1. GaP(001) 2×2 surface under H coverage, neutral Se atom on P's site, 1 H atom per dimer, A<sub>cell</sub> = 1.18 nm²: r2SCAN+rVV10 mean distance from Se in the third atomic layer to its bonded host neighbours 2.59 Å, fifth-layer mean Se–host bond length 2.53 Å, mean length of the Se atom's bonds to the host (in the seventh atomic layer) 2.54 Å, mean Se–host bond length in the ninth atomic layer 2.52 Å